Compound  Space group  Theory  Debye temperature from elastic constants [K]
PdNi3Nb8  C2/m  r²SCAN  358.6
ScCsSSe  R3m  LDA  291.9
ordered Sr0.75Ca0.25O  Cmmm  WC  487.8
Lu2Si2Se7  C2/m  PBEsol  216.2